Computed values

ScCd2VO6 in P4/mmm
functional: PET-OMat-S (machine-learned potential)
volume: 12.3 Å³ per atom

Sr3AlAs3 in Cmce, -3% uniaxial deformation along [100]
functional: HSE06@PBE
calculated band gap: 1.65 eV

PtNiAl2 in Pmn21, -3% biaxial strain in the (100) plane
functional: rSCAN
density of states within about 0.2 eV of the Fermi level: 0.305 states/eV per atom

NaEuCd2 in P4/mmm
functional: DFT (PBE)
remark: doubtful
mean Fermi velocity: 3.372 10⁵ m/s

B6N5P in Cm
functional: DFT (LDA)
hole mass (harmonic mean over directions): 0.341 m_e

Na2TaNbO6 in R3
functional: DFT (r2SCAN)
remark: without LO-TO splitting
top optical phonon: 934 cm⁻¹

HfSSe in P-3m1
functional: PBE0@PBE
calculated smallest direct gap: 2.554 eV

RhCo2Ni in P3m1
functional: DFT (PBE)
density of states within about 0.2 eV of the Fermi level: 1.124 states/eV per atom
mean Fermi velocity: 2.903 10⁵ m/s
spin polarisation near the Fermi level: -47.93 %
largest spin moment on one atom: 1.773 μB
Drude plasma energy (mean over directions): 5.711 eV
Drude plasma energy (in the basal plane): 6.205 eV

MoMnNi2 in P4/mmm
functional: SevenNet-0 (machine-learned potential)
remark: not the ground state; doubtful: it relaxed to a cell whose proportions differ from the given one's by over 8%
energy of formation: -0.06 eV per atom

Ba2ScNbO6 in P4/mmm
functional: DFT (PBEsol)
energy of formation: -3.17 eV per atom

lead selenide, nanosheet, +0.5% in-plane uniaxial strain perpendicular to the shortest lattice vector
functional: hybrid DFT (HSE06)
ionization potential: 4.67 eV

InBNP in Amm2
functional: r²SCAN+rVV10
calculated band gap: 0.00 eV

AgIn in P-6m2, same cell size and shape as AgAl
functional: DFT (PBEsol)
density of states within about 0.2 eV of the Fermi level: 0.204 states/eV per atom
mean Fermi velocity: 12.06 10⁵ m/s

HZO in P-4m2, under biaxial strain of +0.8% in the (110) plane
functional: PBE0@PBE
calculated smallest direct gap: 7.063 eV

Sr2SbVO6 in P4/mmm
functional: PET-OMat-S (machine-learned potential)
shear modulus (Hill average): 84.40 GPa
Young's modulus (Hill average): 212.3 GPa
Poisson's ratio (Hill average): 0.258
longitudinal speed of sound in a polycrystal: 6.796 km/s
transverse speed of sound in a polycrystal: 3.882 km/s
elastic Debye temperature: 543.9 K

rock salt lithium chloride
functional: PW91
calculated band gap: 6.38 eV
experiment: band gap = 9.4 eV (rock salt, mostly low-temperature values)

AuSbV2O7 in C2, under biaxial strain of -1.5% in the (001) plane
functional: DFT (PBEsol)
lattice constant a: 7.241 Å
lattice constant b: 8.592 Å
lattice constant c: 5.239 Å
density: 5.560 g/cm³
mean distance to the nearest neighbour: 1.764 Å
shortest distance from Au to its first shell of neighbours: 2.001 Å

CuLi2Sb in Fm-3m, on the lattice of NaLi2Sb
functional: PBE+D4
density of states within about 0.2 eV of the Fermi level: 0.386 states/eV per atom
mean Fermi velocity: 5.529 10⁵ m/s
largest spin moment on one atom: 0.000 μB

Al5B2P7 in R3m
functional: DFT (PBEsol)
mean electron mass: 0.35 electron masses

Ba2TiSnO6 in Amm2, +0.8% uniaxial deformation along [100]
functional: DFT (PBEsol)
energy relative to the unstrained cell: 0.557 meV/atom
uniaxial stress, positive in tension: 1.810 GPa

magnesium sulfide in P6_3mc, under biaxial strain of -2.4% in the (0001) plane
functional: DFT (LDA)
strain normal to the (0001) plane: 2.248 %

SnGeSb4Te8, sheet, -1% uniaxial strain along a shortest lattice vector
functional: HSE03
electron affinity: 4.19 eV

Pt3Pb2TeS in R3m, -1.5% uniaxial deformation along [0001]
functional: PET-OMAD-S (machine-learned potential)
remark: doubtful: it relaxed to a cell whose proportions differ from the given one's by over 8%
energy relative to the unstrained cell: 0.598 meV/atom
uniaxial stress, positive in tension: -0.571 GPa

NbTa2 in P-3m1
functional: PET-OMat-S (machine-learned potential)
elastic constant C44: 33.91 GPa
Poisson's ratio (Hill average): 0.420
longitudinal speed of sound in a polycrystal: 3.995 km/s
transverse speed of sound in a polycrystal: 1.483 km/s
elastic Debye temperature: 190.2 K